r²SCAN+rVV10 gives a 2D sheet of MnNb2S6 (C2/m, No. 12) (1 layer) (remark: not the ground state) a magnetic moment of 0.32 μ_B/atom.

PBEsol predicts that the (001) surface of MnAl2Ge (Cmcm) (7.9 Å film) has a magnetic moment of 0.10 μ_B/atom.

r²SCAN predicts that BaMn2Bi2 (P21/m, No. 11) (remark: not the ground state) has a magnetic moment of 1.72 μ_B/atom.

r²SCAN gives the (110) surface of Mn2CoAl (P4mm) (8.0 Å film) (remark: doubtful: a reported test of magnetic order or of stability may not show what is said of it) a magnetic moment of 2.13 μ_B/atom.

LDA gives half-Heusler MnPtSn (F-43m, No. 216) a magnetic moment of 1.15 μ_B/atom. When MnPtSn (F-43m) is measured, the saturation moment per atom is 1.17 μB (C1b).

HISS gives MgLa2VO6 (R-3, No. 148) a magnetic moment of 0.10 μ_B/atom.

r²SCAN gives Mo4CoGaSe7S (R3m) a magnetic moment of 0.14 μ_B/atom.

r²SCAN gives a (001)-oriented surface of CsTiTe2 (C2/c, No. 15) (5.9 Å film) a magnetic moment of 0.25 μ_B/atom.